Computed values

## amorphous SiO2 with 4.1 OH per nm², reaction O-H* + MoO2Cl2 → O-MoO2Cl* + HCl at a full inhibitor layer of (3-aminopropyl)triethoxysilane (bound by APTES + H* → SiC7H18NO2* + C2H6O; 1.4 per nm²), 1.45 nm² cell
HSE06-D3(BJ)//r2SCAN+rVV10 results
remark: not checked against measurements; one patch of a glass that a learned potential made; the separated products may be too high; the slab has a lower form
reaction energy (from the separated reactants to the separated products): -0.19 eV